DFT results

- Co3Cu3Bi2 (Amm2): PET-OMat-S (machine-learned potential) volume 16 Å^3/atom
- Si2CP4 (Aea2): DFT (PBEsol) volume 20 Å^3/atom
- Al2Au5Ca2 (P4/mmm, #123), (100) biaxial strain, ε = +1%: DFT (r2SCAN) volume 20 Å^3/atom
- Pb7STe6 (R-3m, #166), at p = 8 GPa: DFT (PBEsol) volume 28 Å^3/atom